Simulation summary

[r2SCAN] beta-AlGaO3(20-1), a half layer of Al termination above 2 O: surface relaxation Δz of the outer Al atoms (relative to the slab center, outward positive) = -1.21 Å
[r2SCAN+U] CoNaRb2F6(011) in Immm, a half layer of Na termination above Rb: surface relaxation Δz of the outer Na atoms (relative to the slab center, outward positive) = -0.25 Å
[r2SCAN+rVV10] ordered SrTe0.2Se0.8(110) in I4/m, a half layer of SrTe termination above SrSe: surface relaxation Δz of the outer Sr atoms (relative to the slab center, outward positive) = -0.16 Å, surface relaxation Δz of the outer Te atoms (relative to the slab center, outward positive) = 0.24 Å
[r2SCAN] VBiPbO5(11-1) in C2/m, Pb termination above O: surface relaxation Δz of the outer Pb atoms (relative to the slab center, outward positive) = -0.19 Å
[r2SCAN+rVV10] C6H6Cl2FeN2S2(201) in C2/c, H termination above H, C, C (out of CCl), Cl (out of CCl), H, S, N and FeC2: surface relaxation Δz of the outer H atoms (relative to the slab center, outward positive) = 0.06 Å
[r2SCAN] Cr3Si-type AlMo3(110), a half layer of Al termination above Mo: surface relaxation Δz of the outer Al atoms (relative to the slab center, outward positive) = -0.08 Å
[r2SCAN+rVV10] C6H6O4(10-1) in P21/m, O (out of CO2) termination above O, H, CO (out of CO2) and C2H: surface relaxation Δz of the outer O atoms (relative to the slab center, outward positive) = -0.04 Å
[r2SCAN+rVV10] MgHg3Te4 in Pmn21, (110) surface, ending in MgTe over HgTe: surface relaxation Δz of the outer Mg atoms (relative to the slab center, outward positive) = -0.75 Å, surface relaxation Δz of the outer Te atoms (relative to the slab center, outward positive) = 0.19 Å
[r2SCAN+rVV10] V7S12(001) in C2/m, 3 S termination above 3 V, 3 S and V: surface relaxation Δz of the outer S atoms (relative to the slab center, outward positive) = 0.01 Å
[r2SCAN+rVV10] Bi3Ba6O2(103) in I4/mmm, Bi termination above 2 Ba: surface relaxation Δz of the outer Bi atoms (relative to the slab center, outward positive) = -0.19 Å
[r2SCAN] Y6Ir2O in P21/c, (001) surface, ending in half a plane of O over 2 Y: surface relaxation Δz of the outer O atoms (relative to the slab center, outward positive) = -0.35 Å
[r2SCAN] Pb2NaIO6(10-1) in P21/c, O termination above O and O: surface relaxation Δz of the outer O atoms (relative to the slab center, outward positive) = 0.03 Å
[r2SCAN] Pt4Ti2HfSb4(001) in I-42m, a half layer of HfSb2 termination above 2 Pt: surface relaxation Δz of the outer Sb atoms (relative to the slab center, outward positive) = -0.04 Å, surface relaxation Δz of the outer Hf atoms (relative to the slab center, outward positive) = -0.07 Å
[r2SCAN+rVV10] chalcopyrite InAgTe2(110), InAgTe2 termination above InAgTe2: surface relaxation Δz of the outer Ag atoms (relative to the slab center, outward positive) = -0.72 Å, surface relaxation Δz of the outer In atoms (relative to the slab center, outward positive) = -0.66 Å
[r2SCAN+U] MnGe2F6(010) in P21/c, Ge termination above F, F and F: surface relaxation Δz of the outer Ge atoms (relative to the slab center, outward positive) = 0.09 Å
[r2SCAN] layered perovskite Sr2MoO4 in I4/mmm, (001) surface, ending in O over Sr: surface relaxation Δz of the outer O atoms (relative to the slab center, outward positive) = -0.01 Å